Computed values

* Rh2CdSn (space group Fm-3m), (110) surface, 6.8 Å film: GGA-PBEsol average distance from each atom to its closest neighbor 2.699 Å, height difference between the highest and lowest nuclei in the film 4.999 Å, shortest interatomic distance 2.635 Å
* ordered Mg₀.₅Cd₀.₅S (space group No. 156), (112̄0) slab, 4.0 Å film: LDA average distance from each atom to its closest neighbor 2.368 Å, height difference between the highest and lowest nuclei in the film 2.449 Å, shortest interatomic distance 2.347 Å
* ordered PdGe₀.₅Si₀.₅ (space group No. 4), (001) slab, 10.7 Å film: GGA-PBE (remark: doubtful: the cells may differ in a second way, such as a distortion that only some of them made, so their differences needn't come from the stated change) average distance from each atom to its closest neighbor 2.453 Å, height difference between the highest and lowest nuclei in the film 9.360 Å, shortest interatomic distance 2.365 Å
* Zn3S2Se (space group Imm2), (100) surface, 7.7 Å film: GGA-PBEsol average distance from each atom to its closest neighbor 2.291 Å, height difference between the highest and lowest nuclei in the film 6.334 Å, shortest interatomic distance 2.251 Å